Computed values

At the r2SCAN and HSE06 level, Li2CoGeS4 in #7 shows a static dielectric constant of 7.
At the r2SCAN meta-GGA level, YPdTeO6 in P-31c (remark: without LO-TO splitting) shows a highest zone-center phonon of 707 cm⁻¹.